a-SiO₂ with 4.1 OH/nm², reaction O-H* + O-Si(nPr)(OMe)2* → (O)2Si(nPr)(OMe)* + MeOH (later ligand exchange; following O-H* + Si(nPr)(OMe)3 → O-Si(nPr)(OMe)2* + MeOH; the grafted Si is bonded to one O of the surface), 1.45 nm² simulation cell | transition-state theory on r2SCAN+rVV10 (remark: this method missed its lab check on barriers; one patch of a glass that a learned potential made) | log10 of the rate constant of crossing the barrier in s⁻¹ (100 °C) -3.1 | log10 of the rate constant of crossing the barrier in s⁻¹ (200 °C) -0.1 | log10 of the rate constant of crossing the barrier in s⁻¹ (300 °C) 1.8 | log10 of the rate constant of crossing the barrier in s⁻¹ (400 °C) 3.2
a-InZnO (In:Zn = 5:1), In atom (bonded to 5 O; 3.35 Å from the defect) at an O vacancy holding two H (charge +2; as one H on metal and a hydroxyl; the missing O was bonded to 2 In and 1 Zn; nearest metals Zn at 1.8 Å, In at 2.2 Å, In at 2.5 Å, In at 3.4 Å and In at 3.4 Å) | HSE06 on r2SCAN geometries (remark: such values missed their lab check, which had only other elements; a learned potential made the glass) | quadrupole coupling C_Q of ¹¹⁵In 326 MHz
CH3C(CH2)NCCH3 adsorbed on Co/Si-terminated CoSi2(110) | rev-vdW-DF2 (remark: the surface itself rearranges) | net Bader charge on the adsorbate -1.74 e | work function change on adsorption (one adsorbate per 1.21 nm²) -0.77 eV | highest harmonic wavenumber of the adsorbate 3036 cm-1
Al(CH₃)₂ adsorbed on the CH₂CHCH₂-precovered (3.3 nm⁻²), Al/Co-terminated CoAl(110) surface, periodic surface cell of 0.91 square nanometres | rev-vdW-DF2 (remark: this method missed its lab check on clean surfaces; an adsorbed state may be short-lived) | change in adsorption energy from the clean surface (positive if weaker) 0.04 eV
fully Si–OH terminated 4H-SiC(0001) surface, reaction O-H* + Ti(NMe2)4 → O-Ti(NMe2)3* + HNMe2 (first ligand exchange), 0.98 nm² simulation cell | HSE06-D3(BJ)//r2SCAN+rVV10 (remark: r2SCAN+rVV10 missed its lab check on barriers; includes a rearrangement after desorption; on the hexagonally stacked one of this polytype's two terraces) | overall barrier (largest rise from any state to a later one, desorption included) 0.23 eV
a free-standing (010) film of 4 cation layers cut from polar orthorhombic (Pca21) Hf0.5Zr0.5O2, polar axis c, Hf and Zr in alternate planes, with 2 × (O replaced by 2 F) on each face per 27 Å² cell | HSE06 on r2SCAN+rVV10 geometries (remark: not checked against measurements; the bare film is only metastable; it may have no barrier to the lower form; only metastable) | energy change from the bare film (per O replaced by 2 F, taking up HF and giving off H2O, negative if favorable) -2.296 eV | change in ionisation energy from the bare film (from the bulk band edge, mean of both faces) 1.22 eV
amorphous multicomponent oxide with In, Ga and Zn cations in a mole ratio of 1:1:4, O atom (bonded to 1 In and 3 Zn at 1.93 to 2.12 Å), defect-free, melt-quenched sample 5 | HSE06 on r2SCAN geometries (remark: such values missed their lab check; a learned potential made the glass) | quadrupole coupling C_Q of ¹⁷O 3.58 MHz
adsorbate-free Si(100) with buckled Si-Si dimers in a p(2×2) arrangement, C atom (bonded to H and 2 C; one of 3 alike) of intact adsorbed phenol, adsorbed at a surface density of 0.85 × 10¹⁴ per cm² | PBEsol ΔSCF on r2SCAN+rVV10 geometries | core-level C 1s binding energy (from the vacuum level of the adsorbate-free surface, calibrated to one measured line) 289.19 eV